[HSE06 on r2SCAN geometries] InGaZnO₄ with an amorphous structure, Zn atom (neighbours O at 2.02, 2.04, 2.06, 2.18 and 2.19 Å; nearest metal In at 3.01 Å; 2.25 Å from the defect) at interstitial H (charge +1; as a hydroxyl; nearest metals Zn at 2.2 Å, In at 2.6 Å, Ga at 2.7 Å, In at 2.8 Å and Ga at 2.9 Å) (remark: such values missed their lab check; a learned potential made the glass): electric quadrupole interaction constant C_Q(⁶⁷Zn) = -14.9 MHz, electric-field-gradient (EFG) asymmetry η = 0.67